Simulation summary

Compound  Case  Functional  Remark  Result
gas-phase ligand exchange Co(acac)2 + SiH$_{2}$I$_{2}$ → Co(acac)I + SiH$_{2}$IOC(CH$_{3}$)(CHC(CH$_{3}$)(O))  acac: acetylacetonate  ωB97X-D3(BJ)  -  transition-state entropy at 298 K and 1 bar (relative to the separated reactants, quartet path, step 2 of 2) -194.6 J/(mol K); zero-point contribution to the transition-state enthalpy (relative to the separated reactants, quartet path, step 2 of 2) 5.8 kJ/mol
the gas-phase ligand exchange Ni(Me-amd)2 + SiH2Cl2 → Ni(Me-amd)Cl + SiH2ClN(C(CH3)(NCH3))(CH3)  Me-amd: N,N'-dimethylacetamidinate  ωB97X-D3(BJ)  spin-contaminated  activation entropy on the singlet pathway, T = 298 K, p = 1 bar, separated-reactant reference -188.5 J/(mol K); change in zero-point energy from the separated reactants to the singlet-path transition state 6.3 kJ/mol
the gas-phase ligand exchange Si(CH3)3(N(CH3)2) + SiCl(CH3)3 → SiCl(CH3)2(N(CH3)2) + Si(CH3)4  -  ωB97X-D3(BJ)  -  TS entropy at 298 K and 1 bar relative to separated reactants (singlet pathway, step 1 of 2) -182.1 J/(mol K); change in zero-point energy from the free reactants to the transition state of step 1 of 2 on the singlet surface 3.9 kJ/mol
gas-phase ligand exchange Cu(hfac)(vtms) + BH3 → CuH(vtms) + BH2OC(CF3)(CHC(CF3)(O))  hfac: hexafluoroacetylacetonate, vtms: vinyltrimethylsilane, SiC5H12  ωB97X-D3(BJ)  -  TS entropy at 298 K and 1 bar relative to separated reactants (singlet pathway, step 2 of 2) -163.3 J/(mol K); change in zero-point energy from the free reactants to the transition state of step 2 of 2 on the singlet surface 15.2 kJ/mol
gas-phase reaction Ru(cyclo[CHCHCHCHN])(EtCp) + Si(CH3)(OSiH3)3 → Ru(cyclo[CHCHCHCHN])(CH3) + Si(OSiH3)3(cyclo[C(CH2CH3)CHCHCHCH])  second reactant: a molecular model of a methyl; surface modeled: a low-k organosilicate  ωB97X-D3(BJ)  -  TS entropy at 298 K and 1 bar relative to separated reactants (singlet pathway, step 1 of 2) -233.4 J/(mol K); change in zero-point energy from the free reactants to the transition state of step 1 of 2 on the singlet surface 3.7 kJ/mol
gas-phase oxidative addition of CH$_{4}$ to Mo(CH$_{2}$CHCHCH$_{2}$)$_{2}$ to form MoH(CH$_{2}$CHCHCH$_{2}$)$_{2}$(CH$_{3}$)  -  ωB97X-D3(BJ)  -  TS entropy at 298 K and 1 bar relative to separated reactants (singlet pathway, step 2 of 2) -168.8 J/(mol K); change in zero-point energy from the free reactants to the transition state of step 2 of 2 on the singlet surface 5.4 kJ/mol